Simulation summary

[G0W0 from r2SCAN] ClIO5Sr (Cm, #8): least direct gap by G0W0 from r2SCAN = 5.59 eV, excess of the least direct gap over the band gap by G0W0 from r2SCAN = 0.39 eV
[r2SCAN] Br5CaClGa2 (P212121, #19), window: 120 400: strongest Raman line between 120 and 400 cm⁻¹ = 183 cm⁻¹, scattering efficiency of the strongest Raman line between 120 and 400 cm⁻¹ = 309.1 10⁻⁹ per cm and steradian, scattering efficiency of all the Raman lines between 120 and 400 cm⁻¹, longitudinal ones aside = 649.6 10⁻⁹ per cm and steradian, share of the strongest Raman line between 120 and 400 cm⁻¹ in the spectrum's area = 32 %, highest vibration at Γ, without the longitudinal shift = 339 cm⁻¹
[r2SCAN] BaTiOF4 (Pbcm): net magnetic moment = 0.00 μB/atom
[r2SCAN+rVV10] rock-salt RaSe (Fm-3m): density = 6.43 g/cm³, cohesive energy = 4.44 eV/atom; vs measured: density = 6.43 g/cm³